Simulation summary

- MoO(OH)Cl2 on Mo(110): optB88-vdW//rev-vdW-DF2 (remark: the same calculation in rev-vdW-DF2 missed its lab check) formation energy (against Mo(s), HCl(g), H2O(g) and H2(g)) -5.44 eV
- reaction Ru(acac)3* → Ru(CH3C(O)CHC(CH2)O)(acac)2* + H* on Ru(0001) precovered with 12.6 Si per nm², 1.59 nm² cell, acac: acetylacetonate: RPBE//rev-vdW-DF2 (remark: the layer has a lower arrangement that the search missed; the barrier may be far too high, as the path may not begin at the reactant's lowest pose; the surface itself rearranges; the layer rearranges into a lower form than its reference; the search may have missed a lower arrangement of the layer; only an estimate, as no saddle converged) energy of the transition state relative to the gas-phase reactant 1.94 eV